Computed values

a self-supporting (101)-cut sheet of tetragonal anatase (I41/amd) TiO2 made up of 6 layers of cations (2x1 cell, bare film, Sc-doped at 2 Ti sites with 1 O vacancy, cell area 39 Å², dopants in the 2nd cation layer) was studied in PBEsol on r2SCAN+rVV10 geometries (remark: the same calculation in r2SCAN+rVV10 missed its lab check), where its segregation energy from the film center, negative if favorable equals 0.087 eV per Sc.
Within LDA on r2SCAN+rVV10 geometries, an isolated slab of 6 cation layers cleaved from bulk rutile GeO2 (P42/mnm) along the (110) plane ((2×1) slab cell, clean, 2 Sc-for-Ge substitution and 1 V_O per 36 Å² surface unit cell, dopants in the surface cation plane) (remark: the same calculation in r2SCAN+rVV10 missed its lab check) is found to have a segregation energy from the film center, negative if favorable of -1.285 eV per Sc.